Calculated properties

[r2SCAN+rVV10 with HSE06 band edges] tetragonal ZnGeP₂ (101) with a monoclinic Al₂O₃ (100) overlayer: VBO (Al₂O₃ relative to ZnGeP₂) = -2.76 eV, CBO (Al₂O₃ relative to ZnGeP₂) = 2.01 eV
[DFT (r2SCAN)] lithium in aluminum at 700 K: free energy of solute segregation to grain boundaries = -0.209 eV, minimum segregation energy = -0.215 eV, volume misfit of the solute atom = 0.277 Å³
[r2SCAN+rVV10] cubic GaSb (110)/cubic CaO (100): ideal work of separation = 0.387 J/m², minimum atom–atom distance between film and substrate = 1.91 Å, interface dipole = 1.58 eV
[r2SCAN+rVV10 with HSE06 band edges] Cu(111) on Cu2O(111) (cuprite structure): n-SBH = 0.881 eV
[r2SCAN+rVV10] cubic ScS (100)/cubic Cu (100): ideal work of separation = 1.56 J/m², minimum atom–atom distance between film and substrate = 2.86 Å, ΔΦ (ScS relative to Cu) = -1.76 eV
[r2SCAN+rVV10] cubic SiGe (110)/tetragonal SnO₂ (110): ideal work of separation = 2.30 J/m², minimum atom–atom distance between film and substrate = 1.68 Å, interface dipole = -0.834 eV
[r2SCAN+rVV10 with HSE06 band edges] tetragonal CuGaSe₂ (110) with a cubic K₂SiF₆ (110) overlayer: VBO (K₂SiF₆ relative to CuGaSe₂) = -5.46 eV, CBO (K₂SiF₆ relative to CuGaSe₂) = 3.38 eV
[r2SCAN+rVV10] cubic MgTe₂ (100)/cubic RbBr (100): ideal work of separation = 0.224 J/m², minimum atom–atom distance between film and substrate = 3.64 Å, interface dipole = 0.542 eV
[r2SCAN+rVV10 with HSE06 band edges] P21/m HfSe3(101) on P31c Si3N4(10-10), fit 2: VBO (HfSe₃ relative to Si₃N₄) = 1.35 eV, CBO (HfSe₃ relative to Si₃N₄) = -3.97 eV
[r2SCAN+rVV10] hexagonal Ti₂AlN (0001)/cubic SnF₃ (111): minimum atom–atom distance between film and substrate = 2.06 Å, interface dipole = -0.808 eV
[r2SCAN+rVV10] F-43m HoAuSn(100) on Pm-3m BaSnO3(100): ideal work of separation = 2.30 J/m², minimum atom–atom distance between film and substrate = 2.20 Å, interface dipole = 0.534 eV
[DFT (r2SCAN)] ScZr₆N₈ in Fm3̄m, #225: atomic volume = 12 Å^3/atom
[r2SCAN+rVV10] cubic CdF₂ (111)/tetragonal AgAlS₂ (110): ideal work of separation = 0.874 J/m², minimum atom–atom distance between film and substrate = 1.71 Å, interface dipole = -0.597 eV
[r2SCAN+rVV10] tetragonal ZrO₂ (001)/orthorhombic Ba₂ZnBi₂ (010): ideal work of separation = 0.776 J/m², minimum atom–atom distance between film and substrate = 2.70 Å, interface dipole = 0.815 eV
[DFT (r2SCAN)] Ta₄FeGa in P4/mcc, #124: atomic volume = 16 Å^3/atom
[r2SCAN+rVV10] cubic TiIr₃ (110)/cubic AlSb (110): minimum atom–atom distance between film and substrate = 2.44 Å, interface dipole = 0.124 eV
[r2SCAN+rVV10 with HSE06 band edges] hexagonal YbSi₂ (112̄0) contact to cubic Cs₂PtCl₆ (111) (remark: this method failed a lab check: a barrier's change between two metals on one substrate): n-SBH = 1.43 eV, p-SBH = 1.72 eV
[r2SCAN+rVV10] I4/mmm Sr2TiO4(001) on P-4m2 Ga2AsP(001) [zincblende (100)]: ideal work of separation = 1.23 J/m², minimum atom–atom distance between film and substrate = 1.89 Å, interface dipole = -3.11 eV
[r2SCAN+rVV10] orthorhombic V₂C (111)/cubic HoAuSn (100) (remark: this method failed a lab check: work of separation): ideal work of separation = 2.65 J/m²
[r2SCAN+rVV10] Er₂CuAl₃ in R3̄m, #166: work of adhesion to Mg(0001) (r2SCAN+rVV10) = 1.90 J/m², ratio of work of adhesion to work of cohesion for the interface with Mg(0001) (DFT, r2SCAN+rVV10) = 1.34
[r2SCAN+rVV10 with HSE06 band edges] orthorhombic FeAl₃Si₂ (001) contact to cubic KMnF₃ (100) (remark: this method failed a lab check: a barrier's change between two metals on one substrate): n-SBH = 3.31 eV, p-SBH = 1.77 eV
[HSE06 + spin-orbit coupling] ZnSeTe (Te fraction 0.5625)/CdS heterojunction, strained to InP (001): CBO (CdS relative to ZnSe₀.₄₃₇₅Te₀.₅₆₂₅) = -0.941 eV, VBO (ZnSe₀.₄₃₇₅Te₀.₅₆₂₅ relative to CdS) = 1.14 eV, theoretical band gap of ZnSe₀.₄₃₇₅Te₀.₅₆₂₅ = 1.89 eV, theoretical band gap of CdS = 2.09 eV
[r2SCAN+rVV10] orthorhombic Ag₃Sn (100)/cubic Al (111): ideal work of separation = 1.69 J/m², minimum atom–atom distance between film and substrate = 2.62 Å, ΔΦ (Ag₃Sn relative to Al) = 0.370 eV
[DFT (r2SCAN)] Ru/CdSe (101̄0) interface: interface energy = 1.52 J/m²
[r2SCAN+rVV10] cubic Pt (111)/tetragonal CuAl₂ (101), coincidence cell 2: ideal work of separation = 4.53 J/m², minimum atom–atom distance between film and substrate = 2.37 Å, ΔΦ (Pt relative to CuAl₂) = 1.19 eV
[r2SCAN+rVV10] cubic Lu₂O₃ (100)/cubic La₂Sn₂O₇ (100): minimum atom–atom distance between film and substrate = 1.98 Å
[r2SCAN+rVV10] monoclinic HfSe₃ (101)/orthorhombic ZnSb (100): ideal work of separation = 0.332 J/m², minimum atom–atom distance between film and substrate = 2.44 Å, interface dipole = 0.489 eV
[r2SCAN+rVV10 with HSE06 band edges] tetragonal GeO₂ (110) with a tetragonal ZnAl₂Te₄ (100) overlayer: VBO (ZnAl₂Te₄ relative to GeO₂) = 2.91 eV, CBO (ZnAl₂Te₄ relative to GeO₂) = 1.35 eV
[r2SCAN+rVV10] tetragonal TaO₂ (110)/hexagonal Li₃P (0001), coincidence cell 3: minimum atom–atom distance between film and substrate = 1.84 Å, interface dipole = 2.55 eV
[r2SCAN+rVV10 with HSE06 band edges] cubic Si (100) with a triclinic CaGe₂O₅ (010) overlayer: VBO (CaGe₂O₅ relative to Si) = -3.91 eV, CBO (CaGe₂O₅ relative to Si) = -0.358 eV
[r2SCAN+rVV10] Fm-3m Rh(111) on Pm-3m TmAu(110): ideal work of separation = 3.98 J/m², minimum atom–atom distance between film and substrate = 2.47 Å, ΔΦ (Rh relative to TmAu) = 1.60 eV
[DFT (r2SCAN)] PrRh₂Ge₂ in I4/mmm, #139: calculated density = 8.94 g/cm^3, E_hull (compound itself excluded from the hull) = -63 meV atom⁻¹, DOS at the Fermi level = 0.54 per eV per atom